DFT results

1. diamond (C), mercury on a lattice site, charge +1, spin 3/2, about Td symmetry, nucleus: Hg with 4 C at 1.94 Å, part of the defect, 1.94 Å from the atom with the most spin: hybrid DFT (HSE06) (remark: the isotropic part lacks core polarization) principal ¹⁹⁹Hg hyperfine value (smallest in size) -1251 MHz, principal ¹⁹⁹Hg hyperfine value (middle in size) -1251 MHz, principal ¹⁹⁹Hg hyperfine value (largest in size) -1251 MHz